Computed values

diamond cubic elemental silicon (Fd3̄m, No. 227), complex of a substitutional N impurity and a substitutional Au impurity (N_Si–Au_Si), charge +1, spin 1/2, about C1 symmetry, nucleus: Au with 3 Si at 2.42 to 2.44 Å, part of the defect, 2.42 Å from the atom with the most spin / DD-PBE0 on HSE06 geometries (remark: transition-metal guests' couplings missed their lab check; the orbital term is left out, and may be large) / ¹⁹⁷Au isotropic hyperfine coupling constant: -36.6 MHz / ¹⁹⁷Au anisotropic hyperfine coupling b (A∥ = a + 2b): 17.5 MHz
beta-trisilicon tetranitride, Au incorporated on the Si sublattice (Au_Si), charge +1, spin 1, about C1 symmetry, nucleus: Au with 4 N at 1.94 to 2.14 Å, part of the defect, 1.94 Å from the atom with the most spin / PBEsol on HSE06 geometries (remark: transition-metal guests' couplings missed their lab check; the orbital term is left out, and may be large) / ¹⁹⁷Au isotropic hyperfine coupling constant: -44.4 MHz / ¹⁹⁷Au anisotropic hyperfine coupling b (A∥ = a + 2b): 6.87 MHz